1. non-crystalline InGaZnO4, Ga atom (bonded to 5 O; 2.51 Å from the defect) at interstitial H (charge -1; as a hydroxyl; nearest metals Ga at 2.5 Å, Ga at 2.5 Å, Zn at 2.6 Å, Zn at 3.0 Å and In at 3.3 Å): r2SCAN (remark: not checked against measurements; a learned potential made the glass; it may ionize in a larger cell; metals trap two of the electrons, and in HSE06 such forms are almost never as stable as charge +1; includes a lasting rearrangement of the glass; without the cell's charged background, about 0.2 eV higher per unit of positive charge; with the core hole its sign may differ) initial-state gallium 1s core-electron binding energy minus its mean value in the film without defects -0.13 eV, Ga 1s binding energy shift in the initial-state approximation, relative to the same atom without the defect -0.05 eV
2. OH-terminated m-HfO2(-111) (terminal OH: 2.3 nm⁻², bridging OH: 2.3 nm⁻²), Si atom (in Cl5Si2; bonded to 3 Cl and Si, and to O of the surface) of reacted Si2Cl6 (split into Cl5Si2 (on Hf and O) and Cl (on Hf)), θ = 0.76 nm⁻²: r2SCAN ΔSCF on r2SCAN+rVV10 geometries (remark: not checked against measurements; other products may be lower) Si 2p3/2 XPS chemical shift referenced to the Si atom bonded to Si and 3 Cl in the free Si2Cl6 molecule -1.63 eV, initial-state Si 2p3/2 binding energy shift with respect to Si bound to 3 Cl and another Si in gaseous Si2Cl6 -0.43 eV, final-state contribution to the Si 2p3/2 core-level shift relative to Si bonded to 3 Cl and Si in gas-phase Si2Cl6 -1.20 eV
3. gas-phase dissociative ionization e⁻ + TeH(OMe) → Te(OMe)⁺ + H + 2 e⁻: B2GP-PLYP-D3(BJ)//ωB97X-D3(BJ) (remark: not checked against measurements) thermochemical threshold Eth(0 K) 10.75 eV
4. conversion of adsorbed Cp to adsorbed CHCHCHCHCH on Ru(0001): rev-vdW-DF2 (remark: this method missed its lab check) forward barrier Ea,fwd, referenced to the adsorbed reactant 0.89 eV
5. H_i point defect near the interface of a-HfO2 on a-InGaZnO4, 3.7 Å from interface 2 in a-HfO2, bonded to 1 O for q = +1 and to 2 Hf for q = -1: HSE06 (remark: one site in one model) total spin magnetisation in charge state +1 0.00 μB, distance from the H atom to its nearest bonded neighbor, O, in the +1 charge state 0.964 Å, Q(H) from IAO analysis, charge state +1 0.36 e
6. rupture of the Si–N linkage of Si(NH2)(OH)2–NH2 (a molecular model of silicon nitride) on reaction with the F⁻ ion in water, plus 3 explicit H2O, etchant conc. 1 M, proceeding associatively: LC-ωPBE-D3(BJ)/SMD//B3LYP-D4 (remark: this method missed its lab check) Gibbs free energy of the fourth transition state (Si-N bond cleavage) relative to the separated reactants at 25 °C 37.8 kJ mol⁻¹, Gibbs energy ΔG of the post-reactive complex relative to the reactants at infinite separation (25 °C) -5.6 kJ mol⁻¹
7. rhodium silicide (Rh2Si) [Pnma, orthorhombic], (101) slab, outer planes as cut: Rh/Rh/Si/Si at depths of 0.0/0.2/0.5/1.5 Å, axes: 5.5 × 3.9 × 7.4 Å: optB88-vdW//rev-vdW-DF2 (remark: not checked against measurements) surface energy per unit area 2.4 J/m2
8. Mg3/W(110), putative global minimum, unreacted with the surface: RPBE (remark: the same calculation in r2SCAN+rVV10 missed its lab check; a much lower form may have been missed) binding energy per atom relative to isolated adatoms (positive = bound) 0.06 eV, E_detach (one atom to an isolated adatom) 0.12 eV, formation energy per atom relative to the bulk metal -0.49 eV, mean adsorption energy per atom relative to free atoms (positive = exothermic) 1.82 eV
9. (114)[1-10] symmetric tilt GB of C11b WSi2 with an interstitial N solute, solute coverage of one atom per 0.82 nm²: PBEsol (remark: not checked against measurements) free-surface minus interface segregation energy per solute atom (Rice-Wang, negative = embrittling), with the most stable site on either fracture surface -1.64 eV
10. single Rh atom on Se-deficient freestanding monolayer 1T-PtSe2, one Se atom removed from the top surface: r2SCAN+rVV10 (remark: this method missed its lab check; a lower state that displaces an atom of the sheet isn't counted) Eb at the lowest-energy site, relative to the free atom (positive = bound) 5.01 eV, lowest-energy-site energy with respect to bulk rhodium 0.78 eV, energy at the global minimum site vs. adatom on the pristine sheet -2.07 eV
11. gaseous MnH(CO), name: carbonylhydridomanganese: binary-encounter-Bethe (BEB) theory on Hartree-Fock orbitals with an ωB97M-V threshold (remark: not checked against measurements; Hartree-Fock's electronic state may differ from DFT's) 8 eV total electron ionisation (EI) cross-section 0.0720 Å², 10 eV total electron ionisation (EI) cross-section 0.302 Å², 12 eV total electron ionisation (EI) cross-section 0.625 Å², 15 eV total electron ionisation (EI) cross-section 1.30 Å², 20 eV total electron ionisation (EI) cross-section 2.56 Å², 30 eV total electron ionisation (EI) cross-section 4.52 Å²
12. OH-terminated amorphous Al2O3 (7.2 OH nm⁻²), reaction [C2H5O]* + HfCl4 → Cl* + [C2H5O]HfCl3 at a full inhibitor layer of ethanol (bound by EtOH + OH* → C2H5O* + H2O; 5.4 per nm²), cell footprint 1.11 nm²: HSE06-D3(BJ)//r2SCAN+rVV10 (remark: not checked against measurements; one patch of a glass that a learned potential made; the slab has a lower form) net reaction energy with reactants and products at infinite separation -0.37 eV
13. Y3Al5O12 garnet, P dopant on an O site (P_O): HSE06 d_min(P–Al), q = -1 2.12 Å, Δr(P) from the lattice site, q = -1 0.36 Å
14. gaseous Co(allyl)(CO)2⁺, doublet, cation of: (allyl)dicarbonylcobalt: ωB97X-D3(BJ) shortest distance from the central cobalt atom to a ligand carbon atom 1.885 Å, center-to-ligand d_max(Co–C) 2.058 Å, angle subtended at Co by two C atoms 103 degrees, smallest C-Co-allyl angle 128 degrees, largest C-Co-allyl angle 129 degrees
15. aluminum nitride (AlN) [P63mc, hexagonal], Ga substituting for Al at a c-type threading screw dislocation (TSD), pure screw, b = [0001] along its own line, minimum-energy core found, single defect in a cell 10.0 Å long along the line: r2SCAN (remark: this method missed its lab check in Si) binding energy to the dislocation in charge state 0 (positive = attractive) 0.29 eV
16. the gas-phase dissociative electron attachment e⁻ + S(O)H → SH + O⁻: ωB97M-V//ωB97X-D3(BJ) (remark: not checked against measurements) thermochemical threshold Eth(0 K) 2.76 eV